First-principles data

Compound; Functional; Remark; Result
hexagonal AgAlO2(10-10) covered by cubic SrTiO3(110); r2SCAN+rVV10; -; "work of separation 0.85 J/m²; shortest distance across 1.97 Å; interface dipole -1.30 eV"
hexagonal MoS2(0001) covered by cubic CdTe(111)B; r2SCAN+rVV10; -; "work of separation 0.32 J/m²; shortest distance across 2.63 Å; interface dipole 0.23 eV"
Mo(110) in contact with NaTaO3(120); r2SCAN+rVV10; this method failed a lab check: a work of adhesion's change between two substrates; "work of separation 1.63 J/m²; work of adhesion (at most twice the metal's surface energy) 1.63 J/m²; contact angle 121 degrees"
orthorhombic Ta3N5(001) covered by cubic Pd3Sn(100); r2SCAN+rVV10; this method failed a lab check: work of separation; work of separation 1.97 J/m²
trigonal Te(10-10) covered by orthorhombic BaPd(010); r2SCAN+rVV10; this method failed a lab check: work of separation; work of separation 1.80 J/m²
W(110) in contact with CuAlO2(01−12); r2SCAN+rVV10; this method failed its lab check; "work of separation 2.21 J/m²; work of adhesion (at most twice the metal's surface energy) 2.21 J/m²; contact angle 116 degrees"
trigonal InSiTe3(0001) covered by orthorhombic Mo2C(101); r2SCAN+rVV10; this method failed a lab check: work of separation; work of separation 2.11 J/m²
monoclinic HfS3(001) covered by tetragonal CuAlS2(110); r2SCAN+rVV10; -; "work of separation 0.28 J/m²; shortest distance across 2.34 Å; interface dipole 0.77 eV"